{"compound": "α-cristobalite SiO2(101) with a single-silanol density of 4.9 nm⁻²", "system": "band of the wag of CH2 bonded to C and N (mixed with the twist of CH2 bonded to C and N; 2 modes per cell) at the reacting site after the step O-SiMe3* + SiH2(NEt2)2 → O-SiH2(NEt2)* + SiMe3(NEt2) (earlier: SiMe3(NMe2) binds at O-H and loses NMe2 as HNMe2), cell covering 1.6 square nanometres", "method": "DFT (PBEsol)", "remark": "not checked against measurements; the product may have lower forms", "infrared band strength per cell for out-of-plane polarisation [km/mol]": 5.0}